{"compound": "rock-salt silver(I) chloride", "system": "nickel-for-silver substitution, 1 in 16", "method": "DFT (PBEsol)", "theoretical gap between filled and empty levels [eV]": 0.000}
{"compound": "Mo₂S₃Te", "space_group": "P3m1", "system": "neutral molybdenum self-interstitial, 24-atom cell", "method": "r2SCAN+rVV10", "remark": "doubtful: the moment doesn't fit the electron count, so bands are partly filled on this k-mesh", "theoretical gap between filled and empty levels [eV]": 0.000}
{"compound": "Co₂GeSi", "space_group": "P2₁", "system": "antimony-for-silicon substitution (next to 7 Co, 5 Ge and 1 Si), 12.5% Sb", "method": "AM05", "theoretical gap between filled and empty levels [eV]": 0.000}
{"compound": "Co₄GeSi₃", "space_group": "R3", "system": "zinc-for-cobalt substitution (next to 6 Co, 1 Ge and 6 Si), 1 in 16", "method": "mBJ", "remark": "doubtful: the moment doesn't fit the electron count, so bands are partly filled on this k-mesh", "theoretical gap between filled and empty levels [eV]": 0.000}
{"compound": "Ti₄AlN₃", "space_group": "P6₃/mmc", "method": "PW91", "theoretical gap between filled and empty levels [eV]": 0.000}
{"compound": "TaBGe2", "space_group": "P3m1", "system": "P substituting for Ge (7-fold site), 1 in 18", "method": "DFT (PBEsol)", "theoretical gap between filled and empty levels [eV]": 0.000}
{"compound": "zinc-blende GaAs", "space_group": "F-43m", "system": "Pb substituting for Ga, 1 in 16", "method": "DFT (PBEsol)", "theoretical gap between filled and empty levels [eV]": 0.000}
{"compound": "WMo₃S₈", "space_group": "Imm2", "system": "bismuth-for-molybdenum substitution (site 1 of 2), 1 in 6", "method": "GFN1-xTB (tight binding)", "remark": "doubtful: it relaxed to a cell whose proportions differ from the given one's by over 8%", "theoretical gap between filled and empty levels [eV]": 0.000}
{"compound": "Cd3Hg2S5", "space_group": "R3m", "system": "neutral Cd vacancy (site 3 of 3), 30-atom cell", "method": "DFT (PBEsol)", "theoretical gap between filled and empty levels [eV]": 0.000}
{"compound": "As2Te3", "space_group": "C2/m", "method": "HSE06@PBE", "remark": "doubtful", "theoretical gap between filled and empty levels [eV]": 0.700}
{"compound": "Mg₂Zn₂S₃Se", "space_group": "P3m1", "system": "chlorine-for-selenium substitution, under +1.6% of biaxial strain in the (0001) plane (on the ordered crystal's own axes), 1 in 4", "method": "DFT (PBEsol)", "theoretical gap between filled and empty levels [eV]": 0.000}
{"compound": "open-framework Si (Si24)", "space_group": "Cmcm", "system": "neutral Si vacancy (site 1 of 3), 36-atom cell", "method": "HSE06 hybrid DFT", "remark": "doubtful: the moment doesn't fit the electron count, so bands are partly filled on this k-mesh", "theoretical gap between filled and empty levels [eV]": 0.000, "net spin moment of the cell [μB]": 1.499, "largest spin moment on one atom [μB]": 0.221}